r2SCAN on HSE06 geometries run on hexagonal GaN, pair made of substitutional calcium on the gallium site and substitutional germanium on the gallium site, charge +1, spin 1/2, about C1 symmetry, nucleus: Ga with 4 N at 1.92 to 1.96 Å, 1.96 Å from the atom with the most spin, the higher in isotropic coupling's size of 2 such finished: nuclear quadrupole coupling constant (NQCC) of gallium-69 = 17.3 MHz, local spin population from Voronoi analysis = -0.008 electrons